silver copper indium telluride Ag₃CuIn₄Te₈ (#81) by r2SCAN+rVV10 → Bader partial charge averaged over Ag sites 0.13 e, Bader partial charge averaged over Cu sites 0.24 e, Bader partial charge averaged over In sites 0.82 e, Bader partial charge averaged over Te sites -0.49 e
Ag₂ZnIn intermetallic (#99) by r²SCAN → Bader partial charge averaged over Ag sites -0.22 e, Bader partial charge averaged over Zn sites 0.16 e, Bader partial charge averaged over In sites 0.27 e
lanthanum yttrium oxide LaY₇O₁₂ (#15) by r²SCAN → Bader partial charge averaged over La sites 2.10 e, Bader partial charge averaged over Y sites 2.21 e, Bader partial charge averaged over O sites -1.46 e
zirconium titanium germanide ZrTi₃Ge₂ (#107) by r²SCAN → Bader partial charge averaged over Zr sites 1.34 e, Bader partial charge averaged over Ti sites 0.88 e, Bader partial charge averaged over Ge sites -1.99 e
CuMn₇(PO₄)₁₂ (#1) by r2SCAN+U → Bader partial charge averaged over Cu sites 1.60 e, Bader partial charge averaged over Mn sites 2.17 e, Bader partial charge averaged over P sites 3.90 e, Bader partial charge averaged over O sites -1.32 e
MoCuAl₂ intermetallic (#65) by r²SCAN → Bader partial charge averaged over Mo sites -1.53 e, Bader partial charge averaged over Cu sites -0.69 e, Bader partial charge averaged over Al sites 1.11 e
ZrCo₄Pd intermetallic (#216) by r²SCAN → Bader partial charge averaged over Zr sites 1.63 e, Bader partial charge averaged over Co sites -0.24 e, Bader partial charge averaged over Pd sites -0.68 e
YbCmTe3 (Cmcm) by r2SCAN+rVV10 → Bader partial charge averaged over Yb sites 1.59 e, Bader partial charge averaged over Cm sites 1.64 e, Bader partial charge averaged over Te sites -1.08 e
ZrCu3 (Fm-3m) by r²SCAN → Bader partial charge averaged over Zr sites 1.57 e, Bader partial charge averaged over Cu sites -0.52 e
Er2Te4O11 (C2/c) by r²SCAN → Bader partial charge averaged over Er sites 2.29 e, Bader partial charge averaged over Te sites 2.36 e, Bader partial charge averaged over O sites -1.28 e
Sc₆Sb₃As₂Se (#12) by r²SCAN → Bader partial charge averaged over Sc sites 1.62 e, Bader partial charge averaged over Sb sites -1.57 e, Bader partial charge averaged over As sites -1.78 e, Bader partial charge averaged over Se sites -1.45 e
V₄Rh₃Ir intermetallic (#26) by r²SCAN → Bader partial charge averaged over V sites 1.10 e, Bader partial charge averaged over Rh sites -0.99 e, Bader partial charge averaged over Ir sites -1.42 e